At the r2SCAN+rVV10 level, a free-standing (-101) film of 8 cation layers cut from monoclinic (P21/c) Hf0.5Zr0.5O2 (Hf and Zr in alternate planes, with 1 NH3 taken up on each face per 35 Å² cell) (remark: not checked against measurements) shows a surface stress along the cell's 5.21 Å edge (positive if tensile) of -1.56 N/m, a surface stress perpendicular to the cell's 5.21 Å edge (positive if tensile) of 4.63 N/m and a magnitude of the shear surface stress along the cell's 5.21 Å edge of 0.01 N/m.